DFT results

Q: What does DFT-PBEsol give for the solute Au on the (0001) surface of Ru [P63/mmc] (unreconstructed, with the A step (close-packed, with a square microfacet), on the vicinal (01-19) surface with terraces 10.5 Å wide on average, between A and B steps in turn, one Au per 8.1 Å of step, with Au as an adatom on the terrace, in an hcp hollow) (remark: not checked against measurements; on a coarse k-mesh)?
A: The energy above its best site as an adatom on the terrace is 0.01 eV.